Simulation summary

Task: estimate the r2SCAN ΔSCF result for As$_\text{N}$–Be$_\text{Ga}$ in alpha-gallium mononitride (charge +1, atom: As with 1 Be at 2.21 Å, 1 N at 2.22 Å and 3 Ga at 2.30 to 2.50 Å, part of the defect) (remark: such values missed their lab check).
Answer: As 3d binding energy minus that of arsenic substituting for gallium in charge state +2 -3.59 eV, initial-state contribution to the As 3d core-level shift relative to substitutional As on the Ga site in charge state +2 -3.33 eV and final-state screening term in ΔE$_{B}$(As 3d) relative to As_Ga(q = +2) -0.26 eV

Task: estimate the PBEsol ΔSCF on r2SCAN geometries result for Sn$_\text{In}$–V$_\text{Ga}$ in CuAu-type GaInAs$_{2}$ (In and Ga in alternate (001) planes (the real alloy is mostly random), charge -2, atom: As with 1 Ga at 2.47 Å, 1 Sn at 2.59 Å and 1 In at 2.62 Å, 2.3 Å from the defect) (remark: such values missed their lab check; one k-point can split like atoms by about 0.3 eV).
Answer: As 3d core-level binding energy shift from the defect-free crystal -0.55 eV

Task: estimate the HSE06 ΔSCF on r2SCAN geometries result for H$_\text{i}$–H$_\text{i}$ in cubic aluminium arsenide (charge 0, atom: As with 4 Al at 2.46 to 2.49 Å, 2.5 Å from the defect) (remark: such values missed their lab check; one k-point can split like atoms by about 0.3 eV).
Answer: As 3d core-level binding energy shift from the defect-free crystal 0.01 eV

Task: estimate the HSE06 ΔSCF on r2SCAN geometries result for Be$_\text{B}$–H$_\text{i}$ in cubic boron monoarsenide (charge 0, atom: As with 1 H at 1.63 Å, 3 B at 2.06 to 2.07 Å and 1 Be at 2.44 Å, 1.6 Å from the defect) (remark: such values missed their lab check; one k-point can split like atoms by about 0.3 eV).
Answer: As 3d core-level binding energy shift from the defect-free crystal 0.46 eV

Q: What does HSE06 ΔSCF on r2SCAN geometries give for Mg$_\text{Ga}$–S$_\text{As}$ in zincblende gallium monoarsenide [F$\bar{4}$3m] (charge 0, atom: As with 3 Ga at 2.42 to 2.43 Å and 1 Mg at 2.55 Å, 2.5 Å from the defect) (remark: such values missed their lab check; one k-point can split like atoms by about 0.3 eV)?
A: The As 3d core-level binding energy shift from the defect-free crystal is -0.44 eV.

Task: estimate the HSE06 ΔSCF result for an As atom (bonded to 3 As at 2.47 to 2.49 Å; 0.1 Å from the defect's centre; 8.4 Å into the In0.5Ga0.5As from the interface) at a Ga vacancy (charge +1; 8.4 Å into the In0.5Ga0.5As from the interface) in a stack of Al2O3 on As-terminated In0.5Ga0.5As(001) (remark: atoms' shifts narrowly missed their lab check; one small model of the interface; the alloy is an ordered stand-in; atoms move off their sites).
Answer: As 3d binding energy shift with respect to the same atom without the defect 1.42 eV